According to r²SCAN+rVV10, cubic Cd1 N1 Y3 in No. 221 has a net spin moment of 0.00 Bohr magnetons per atom.

At the HSE06 level, double perovskite Sr2LuSbO6 in No. 14 shows a net spin moment of 0.00 Bohr magnetons per atom.

At the r²SCAN level, monoclinic B3 Dy2 Na3 O9 in No. 5 (remark: 4f moments left out) shows a net spin moment of 0.00 Bohr magnetons per atom.

According to r²SCAN, tetragonal Nd1 Ru2 Si2 in No. 139 (remark: 4f moments left out) has a net spin moment of 0.00 Bohr magnetons per atom. As measured, Nd1 Ru2 Si2 (phase not stated) has a saturation moment per atom of 0.56 μB (along c, 4.2 K, magnetization curves).

According to r²SCAN, trigonal B2 Hf1 P1 Ta1 in No. 156 has a net spin moment of 0.00 Bohr magnetons per atom.

At the r²SCAN level, tetragonal Cu1 Lu7 Pd6 Y2 in No. 99 (remark: the magnetic order is undecided) shows a net spin moment of 0.06 Bohr magnetons per atom.

At the r²SCAN level, TiRe2 in P-3m1 shows a net spin moment of 0.00 Bohr magnetons per atom.

According to r²SCAN, orthorhombic Br1 Cl3 Nb2 O3 in No. 33 has a net spin moment of 0.00 Bohr magnetons per atom.

According to r²SCAN+rVV10, PdPtPo2 in P-3m1 has a net spin moment of 0.00 Bohr magnetons per atom.

According to rev-vdW-DF2, orthorhombic As1 Br1 Ga2 Se1 in No. 36 has a net spin moment of 0.00 Bohr magnetons per atom.

At the optB86b-vdW level, hexagonal strontium oxide in No. 194 shows a net spin moment of 0.00 Bohr magnetons per atom.

At the HSE06 level, Li3CaNbO5 in P1 shows a net spin moment of 0.00 Bohr magnetons per atom.

According to r²SCAN+rVV10, half-Heusler TiPdSn has a net spin moment of 0.00 Bohr magnetons per atom.

At the r²SCAN level, hexagonal La4 Th1 Y1 in No. 194 (remark: the magnetic order is undecided) shows a net spin moment of 0.07 Bohr magnetons per atom.

According to r²SCAN, WAl12 in Im-3 has a net spin moment of 0.00 Bohr magnetons per atom.

According to HSE06, cubic F6 Mg1 Ra2 in No. 225 has a net spin moment of 0.00 Bohr magnetons per atom.